Calculated properties

| Compound | Symmetry | System | Functional | Remark | Result |
|---|---|---|---|---|---|
| amorphous In-Ga oxide (In:Ga = 2:1) | - | O atom (bonded to 3 In and 1 Ga; 3.67 Å from the defect) at two interstitial H from a split H2 (charge 0; as one H on metal and a hydroxyl; the metals nearest to either H are In at 1.7 Å, Ga at 2.5 Å, In at 2.7 Å, In at 2.8 Å and In at 3.0 Å) | LAK on r2SCAN geometries | such values missed their lab check; a learned potential made the glass | quadrupole coupling C_Q of ¹⁷O 2.03 MHz |
| P diffusion along the Σ13 (31-40)[0001] symmetric tilt grain boundary in hcp Ru | - | - | RPBE | the same calculation in r2SCAN missed its lab check | activation energy including any defect formation (along [0001]) 2.13 eV; activation energy including any defect formation (along [5-720]) 2.52 eV; activation energy in the easiest direction minus the bulk's -1.22 eV; activation energy in the easiest direction minus the bulk's, plus the segregation energy -3.31 eV |
| baddeleyite-type hafnia | - | F_O–Y_Hf center, charge state 0, at the O site coordinated by 3 Hf at 2.04–2.14 Å | r2SCAN meta-GGA | such values missed their lab check | initial-state O 1s binding-energy shift from the perfect crystal (one atom 2.2 Å from the defect's centre) -0.06 eV; initial-state O 1s binding-energy shift from the perfect crystal (mean over 2 atoms 2.3 Å from the defect's centre) -0.28 eV; initial-state O 1s binding-energy shift from the perfect crystal (one atom 2.7 Å from the defect's centre) -0.26 eV; initial-state O 1s binding-energy shift from the perfect crystal (one atom 2.9 Å from the defect's centre) -0.20 eV; initial-state O 1s binding-energy shift from the perfect crystal (one atom 3.1 Å from the defect's centre) 0.08 eV; initial-state O 1s binding-energy shift from the perfect crystal (one atom 3.3 Å from the defect's centre, the lower in value of 2 sorts there) -0.09 eV |
| Ti2AlC | P63/mmc | W on Ti's site | optB86b-vdW on r2SCAN geometries | not checked against measurements | solution energy (against bulk W and bulk Ti) 0.66 eV |
| SiH2I adsorbed on Ni/Si-terminated NiSi(111) precovered with 0.6 iPr-dad per nm² | - | 1.54 nm² cell, iPr-dad: 1,4-diisopropyl-1,4-diazabutadiene | rev-vdW-DF2 | - | shortest bond from adsorbate Si to surface Si 2.34 Å; Si-H bond length within the adsorbate 1.50 Å; Si-I bond length within the adsorbate 2.51 Å |
| alpha-quartz silica | - | S_O–v_O center, charge +1, spin 1/2, about C1 symmetry, nucleus: S with 2 Si at 2.10 Å, part of the defect, 2.1 Å from the atom with the most spin | PBEsol on HSE06 geometries | this charge is never the stable one; the sign means little, as η is near 1 | quadrupole coupling eQVzz/h of ³³S 21.4 MHz |
| reaction SiH3CH3* → CH3* + SiH3* on Si-terminated PtSi(011) (axes b < a < c) precovered with 17.7 Pt per nm² | - | cell cross-section 1.58 nm^2 | optB88-vdW//rev-vdW-DF2 | the same calculation in rev-vdW-DF2 missed its lab check on clean surfaces' barriers; a bond is so stretched that an adsorbate may be little more than its pieces; only an estimate, as no saddle converged | reverse activation barrier from the separately adsorbed products 1.94 eV |
| β-ZrF4(-111) | - | reaction Zr* + 4 F* + 3 Zn(C2H5)2(g) → Zr vacancy + ZrF(C2H5)3(g) + 3 ZnF(C2H5)(g) at a top Zr atom (originally bonded to 6 F), 1.80 nm² cell | r2SCAN+rVV10 | this method missed its lab check on which materials etch | overall reaction energy per atom removed 6.39 eV |
| alpha-aluminum oxide | - | Ca_Al–Cuᵢ center, charge -1, spin 1/2, about C3 symmetry, nucleus: Cu with 6 O at 2.10 to 2.24 Å and 1 Al at 2.14 Å, part of the defect, 2.14 Å from the atom with the most spin | HSE06 hybrid DFT | transition-metal guests' couplings missed their lab check; this charge is never the stable one; much of the isotropic part may be the PAW potential's error; the orbital term is left out, and may be large | principal ⁶³Cu hyperfine value (smallest in size) 1888 MHz; principal ⁶³Cu hyperfine value (middle in size) 1888 MHz; principal ⁶³Cu hyperfine value (largest in size) 2143 MHz; core-polarization part of the isotropic ⁶³Cu hyperfine coupling 2.89 MHz |
| H-terminated Si(100)-(2×1) (one H per dimer atom) | - | band of the C-C stretch of CH bonded to two C and Ru (the lower in wavenumber of 2 such; one mode per cell) at the reacting site after the step Si-H* + RuCp2 → Si-Ru(C5H5)* + CpH, supercell cross-section 1.2 nm² | rev-vdW-DF2 | not checked against measurements; the product may have lower forms | infrared intensity (per cell, field normal to the surface) 2.9 km/mol |
| a-Si₂N₂O with 1.7 NH₂/nm², 3.4 OH/nm² and 3.4 NH/nm² | - | intact adsorbed MeCHO, areal coverage of 0.85 per square nanometer | r2SCAN on r2SCAN+rVV10 geometries | one small patch, and a learned potential made the glass; the surface is metastable, as it has a lower form; at best metastable, as a reacted form is lower | shift of the vacuum level by the adsorbate (relative to the adsorbate-free surface) -0.34 eV |
| amorphous In-Ga-Zn oxide (In:Ga:Zn = 10:1:1) | - | O atom (bonded to 3 In; 2.96 Å from the defect) at an O vacancy holding one H (charge +1; as H on metal; the missing O was bonded to 3 In and 1 Ga; nearest metals Ga at 1.9 Å, In at 2.3 Å, In at 2.5 Å, In at 2.8 Å and In at 3.5 Å) | LAK on r2SCAN geometries | such values missed their lab check; a learned potential made the glass | quadrupole coupling C_Q of ¹⁷O 3.69 MHz |
| N_O near the SiO₂/Al₀.₂₅Ga₀.₇₅N polar-face interfaces | - | 2.2 Å into the amorphous SiO2 from interface 1, the metal face, (0001), of Al0.25Ga0.75N against SiO2, at a site bonded to 2 Si, Fermi level at the VBM of Al0.25Ga0.75N, against N2 molecules and O2 molecules | r2SCAN meta-GGA | one site in one model; includes a wider rearrangement of the stack; not checked against measurements | formation energy (charge +2) 4.46 eV; formation energy (charge -1) 5.76 eV; formation energy (charge -2) 10.08 eV |
| monoclinic ZrO2 | P21/c | Nb on Zr's site next to Si on Zr's site, charge 0, spin 1/2, about C1 symmetry, nucleus: Zr with 7 O at 2.03 to 2.36 Å, 3.5 Å from the atom with the most spin | HSE06 hybrid DFT | hardly checked against measurements for such a metal; the isotropic part is numerically unsure by about 3 MHz; the isotropic part lacks core polarization | principal ⁹¹Zr hyperfine value (smallest in size) -5.21 MHz; principal ⁹¹Zr hyperfine value (middle in size) -5.58 MHz; principal ⁹¹Zr hyperfine value (largest in size) -7.07 MHz |
| aluminum nitride | - | Ge_Al–v_N center, charge -1, spin 1/2, about Cs symmetry, nucleus: N with 4 Al at 1.86 to 1.92 Å, 3.57 Å from the atom with the most spin, mean of 2 alike | HSE06 hybrid DFT | this charge is never the stable one | principal ¹⁴N hyperfine value (smallest in size) 21.3 MHz; principal ¹⁴N hyperfine value (middle in size) 21.4 MHz; principal ¹⁴N hyperfine value (largest in size) 29.7 MHz; core-polarization part of the isotropic ¹⁴N hyperfine coupling -2.34 MHz |
| product complex of the gas-phase protolysis InCp + CH3SH → In(CH3S) + CpH | - | spin singlet | r2SCAN-D4//ωB97X-D3(BJ) | not checked against measurements | enthalpy at 298 K relative to the separated reactants 19.0 kJ/mol |